Calculated properties

Q: What does EAM (force field) give for WMo3 [Pmma]?
A: The volume is 15.8 Å³/atom.

Q: What does PBEsol give for InAl3As4 [Amm2]?
A: The volume is 24.1 Å³/atom.